DFT results

rev-vdW-DF2 gives a neutral Te-on-W antisite (site 2 of 3) in W3MoSe5Te3 (P3m1) (36-atom cell) a mean outward shift of the defect site's first shell of neighbours of 0.303 Å and a largest shift of a host atom of 0.615 Å.
PBE+D3(BJ) gives trigonal Pt3Se5Te (No. 156) a lattice constant a of 3.826 Å and a lattice constant c of 14.51 Å.
DFT (PBE) gives the (110) facet of monoclinic hafnium carbide (Hf6C5) (No. 12) (9.4 Å film) a mean distance to the nearest neighbour of 2.184 Å, a distance between the film's outermost nuclei of 8.344 Å and a shortest distance between two atoms of 2.103 Å.
DFT (PBE) predicts that the (10-10) facet of rhombohedral zirconium vanadium carbide (ZrVC2) (No. 166) (5.4 Å film) (remark: doubtful: it includes the strain energy of another functional's geometry) has a surface energy of 3.14 J/m².
In the lab, undoped Cu2ZnSiSe4 (wurtz-stannite, Pmn21) shows a band gap of 2.2 eV (300 K, indirect). DFT-LDA predicts that a neutral Zn-on-Cu antisite defect (ZnCu) (site 2 of 2) in kesterite-type copper zinc silicon selenide (32-atom cell) has a calculated widest gap near the Fermi level of 0.695 eV and a calculated gap between filled and empty levels of 0.000 eV.
DFT (PBEsol) predicts that the (11-20) trigonal Ge2PbSi surface (No. 156) (8.3 Å film) has an ionization potential of 4.65 eV.
DFT (PBEsol) predicts that W on the Nb site (WNb) in tetragonal titanium niobium nitride (Ti2NbN3) (No. 139) (1 in 5) has a lattice constant a of 3.018 Å, a lattice constant c of 12.77 Å, a mean distance from the doped site to its 6 nearest neighbours of 2.123 Å and a change in volume per atom of -0.529 %.
DFT (PBEsol) gives the (110) tetragonal lithium indium oxide surface (No. 141) (7.7 Å film) an electron affinity of 3.78 eV.
DFT (PBE) predicts that neutral H at an interstitial site (H_i) in trigonal barium europium silicide (BaEuSi4) (No. 164) (24-atom cell) has a density of states within about 0.4 eV of the Fermi level of 0.674 states/eV per atom, a spin polarisation near the Fermi level of 49.64 %, a net spin moment of the cell of 27.3 μB and a largest spin moment on one atom of 6.664 μB.
rev-vdW-DF2 predicts that a nanosheet of trigonal HfSeTe (No. 156) (1 layer) (remark: doubtful) has a work function of 4.80 eV.
DFT (PBE) gives hexagonal Sc2Pb intermetallic (No. 194) a volume of 23.7 Å³ per atom.
rev-vdW-DF2 gives GeBi2Te4 (R3m) a hole mass (harmonic mean over directions) of 0.315 m_e.
DFT (PBEsol) predicts that rhombohedral cadmium titanium tin oxide (Cd2TiSnO6) (No. 146) has a volume of 12.4 Å³ per atom.
DFT (PBE) predicts that the (10-10) hexagonal rubidium graphite surface (No. 191) (8.6 Å film) has a density of states within about 0.2 eV of the Fermi level of 0.469 states/eV per atom.
r2SCAN+D3(BJ)-ATM predicts that a neutral vacant N site (VN) (site 1 of 8) in rhombohedral yttrium scandium aluminum nitride (Y2ScAlN4) (No. 160) (48-atom cell, from the pure elements) (remark: doubtful: it includes the strain energy of another functional's geometry) has a formation energy of 4.08 eV.
HSE06@PBE predicts that the (100) orthorhombic magnesium germanium nitride surface (13.7 Å film) has an ionization potential of 5.72 eV.